When the (101) surface of TiIn [P4/mmm] is calculated with DFT-r2SCAN, the work function is 4.3 eV. We ran r²SCAN+rVV10 on a (110)-oriented surface of PbLa₃O [Pm-3m, cubic] and found that its work function is 2.8 eV. When a (001)-oriented surface of Ag₂Mg₁₀Y [Fmmm, orthorhombic] is calculated with DFT-r2SCAN, the work function is 3.4 eV. When the (01-12) surface of Hg2In2Te [R-3m] is calculated with r²SCAN+rVV10, the work function is 4.2 eV. When a (100)-oriented surface of Ir₅Y₆ [Immm, orthorhombic] is calculated with DFT-r2SCAN, the work function is 3.4 eV. When a (10-10)-oriented surface of PbZr₂N [P6₃/mmc, hexagonal] is calculated with DFT-r2SCAN, the work function is 3.3 eV. When a (151)-oriented surface of Ag₄LiSb [Cmmm, orthorhombic] is calculated with DFT-r2SCAN, the work function is 4.2 eV. We ran DFT-r2SCAN on a (110)-oriented surface of HfSb [P2₁3, cubic] and found that its work function is 4.5 eV. When the (0001) surface of Y2CuGeBi [P63/mmc] is calculated with DFT-r2SCAN, the work function is 4.5 eV. We ran r²SCAN+rVV10 on a (01-12)-oriented surface of AlAu₃Sc₄ [R-3m, rhombohedral] and found that its work function is 3.4 eV. When a (0001)-oriented surface of Fe₉Sc₂Ho [R-3m, rhombohedral] is calculated with DFT-r2SCAN, the work function is 3.2 eV. When a (100)-oriented surface of Cr₂BiGdO₈ [I-4m2, tetragonal] is calculated with r²SCAN+rVV10, the work function is 5.2 eV. We ran DFT-r2SCAN on a (11-20)-oriented surface of Ti₂Hf₃Sb₃ [P6₃/mcm, hexagonal] and found that its work function is 4.3 eV. When the (10-14) surface of Sc2Zr3N4 [P-3m1] is calculated with DFT-r2SCAN, the work function is 2.8 eV. When a (115)-oriented surface of Bi₄PtPd₁₅ [P4/mmm, tetragonal] is calculated with DFT-r2SCAN, the work function is 4.7 eV. We ran r²SCAN+rVV10 on the (110) surface of cubic perovskite BaMoO3 [Pm-3m] and found that its work function is 3.8 eV. When the (112) surface of SnTe2 [I4/mcm] is calculated with r²SCAN+rVV10, the work function is 4.4 eV. We ran DFT-r2SCAN on the (11-1) surface of Fe5Sn [C2/m] and found that its work function is 3.9 eV. When a (0001)-oriented surface of Pb₃Sc₅ [P6₃/mcm, hexagonal] is calculated with DFT-PBEsol, the work function is 3.0 eV. When a (010)-oriented surface of Ti₂HfN₂ [Immm, orthorhombic] is calculated with r²SCAN+rVV10, the work function is 3.2 eV. We ran r²SCAN+rVV10 on a (210)-oriented surface of InRhCa [Pnma, orthorhombic] and found that its work function is 3.7 eV. When a (0001)-oriented surface of Ta₃SnS₆ [P6₃/mcm, hexagonal] is calculated with r²SCAN+rVV10, the work function is 4.2 eV. We ran RPBE on a (11-20)-oriented surface of CuSiAsTe [R3m, rhombohedral] and found that its work function is 4.6 eV. We ran DFT-r2SCAN on a (101)-oriented surface of ScGe (scandium monogermanide) [Cmcm, orthorhombic] and found that its work function is 4.1 eV. We ran DFT-PBEsol on a (110)-oriented surface of Hf₃Ge₂ [P4/mbm, tetragonal] and found that its work function is 4.3 eV. When a (1-10)-oriented surface of Mo₁₃V₂ [P-1, triclinic] is calculated with DFT-r2SCAN, the work function is 4.0 eV. When a (013)-oriented surface of Ga₅Pd₂Sc₅ [Immm, orthorhombic] is calculated with DFT-PBEsol, the work function is 4.1 eV. We ran DFT-r2SCAN on the (10-14) surface of YGaGe [P63/mmc] and found that its work function is 4.0 eV. When a (130)-oriented surface of Nb₁₀C₇ [C2/m, monoclinic] is calculated with DFT (LDA), the work function is 3.6 eV. When a (100)-oriented surface of Hf₃PSe₃ [I4₁32, cubic] is calculated with r²SCAN+rVV10, the work function is 4.1 eV. We ran DFT-r2SCAN on a (110)-oriented surface of Sn₂Ba₃ [P4/mbm, tetragonal] and found that its work function is 2.2 eV. We ran DFT-r2SCAN on the (010) surface of Y5Ge6 [Cmmm] and found that its work function is 2.9 eV.